Simulation summary

Formula; Space group; Case; Theory; Total energy per atom referenced to zero strain [meV per atom]; Average in-plane stress (tensile positive) [GPa]
monoclinic PdNiSi2; P2_1/m, No. 11; (001)-plane biaxial strain: +1.5%; PET-OMat-S (machine-learned potential); 3.455; 2.716